Simulation summary

We ran optB88-vdW//rev-vdW-DF2 on the surface reaction CHOH* → HCO* + H* on the Si-terminated IrSi(011) surface (axes b < a < c) (remark: the same calculation in rev-vdW-DF2 missed its lab check) and found that its barrier height from the adsorbed reactant to the transition state is 0.76 eV.
We ran HSE06 + transition-state theory with a kT/h prefactor on an O vacancy near the interface of amorphous HfO2 on amorphous In2O3 (2.6 Å into the amorphous In2O3 from interface 2, total charge 0, reaction: the O vacancy + H2 → 2 H on its cations) (remark: one path at one site in one model; may include a change elsewhere in the stack; not checked against measurements) and found that its log10(k_reverse [s⁻¹]) at 125 °C, incl. ZPE is -2.0 and its log10(k_reverse [s⁻¹]) at 400 °C, incl. ZPE is 4.3.
We ran HSE06 hybrid DFT on a Si dangling bond bonded to two O atoms and one Si atom near the interface between SiO2 and Si(110) (a-SiO2 side of interface 1, d = 1.4 Å) (remark: one site in one model; this method missed its lab check) and found that its vertical transition level relative to the Si valence band maximum, q = +1 → 0 is 1.26 eV, its Franck-Condon relaxation energy in charge state 0 after the vertical transition from +1 is 0.64 eV, its vertical transition level relative to the Si valence band maximum, q = 0 → +1 is -0.10 eV, its Franck-Condon relaxation energy in charge state +1 after the vertical transition from 0 is 0.71 eV and its ΔQ (+1/0) is 3.5 amu^½ Å.
We ran PBE0-D3(BJ) on r2SCAN+rVV10 geometries on the reaction Si-CH3 + CH3OH → Si-OCH3 + CH4 of one molecule with one Si-CH3 bond in OSG (SiCOH) with two methyl groups per three Si atoms (modeled as Si27C18O45H54) (for the bond with the lowest-energy transition state found) (remark: barely checked against measurements; the glass is a bond-switching model; probably about 0.2 eV too low, to judge by coupled cluster on molecules) and found that its reaction barrier measured from the molecule's most stable state beside the bond is 2.07 eV.
We ran r2SCAN+rVV10 on the reaction Ru(tmm)(CO)3 → Ru(tmm)(CO)2* + CO (Ru(tmm)(CO)3 = tricarbonyl(trimethylenemethane)ruthenium) at a full inhibitor layer of butylphosphonic acid (bound by BuPO3H2 + OH* → PC4H10O3* + H2O; 3.3 per nm²) on a-HfO2 with an OH site density of 6.7 sites/nm² (1.19 nm² supercell) (remark: an unconfirmed saddle; one patch of a glass that a learned potential made) and found that its length of the reacting Ru–O bond in the transition-state structure is 2.74 Å and its length of the reacting Ru–C bond in the transition-state structure is 2.94 Å.
When a single interstitial Au atom in a-Ti42Si8N50 (atom relaxed after insertion at the largest voids, unweighted mean over sites) is calculated with RPBE on r2SCAN geometries (remark: the same calculation in r2SCAN missed its lab check; a learned potential made the glass; the glass settled further at some sites; single hops understate the barrier to diffusion), the lowest single-hop migration barrier is 1.77 eV and the dissolution energy at the saddle point of the lowest-barrier hop, relative to bulk Au is 2.51 eV.
We ran optB88-vdW//rev-vdW-DF2 on the elementary step Al(C2H5)I* → AlI* + C2H5* on Al3Sc(111) with mixed Al/Sc termination (remark: the same calculation in rev-vdW-DF2 missed its lab check) and found that its barrier height from the adsorbed reactant to the transition state is 1.17 eV.
We ran DFT (PBEsol) on wurtzite AlN with 8.33% Mg on the cation sublattice and 8.33% O on the anion sublattice (fully relaxed, single Al44Mg4N44O4 SQS, single domain) (remark: not checked against measurements) and found that its e33 piezoelectric coefficient is 1.67 C m⁻², its e31 piezoelectric coefficient is -0.66 C m⁻², its e15 piezoelectric coefficient is -0.35 C m⁻² and its e31,f is -1.22 C m⁻².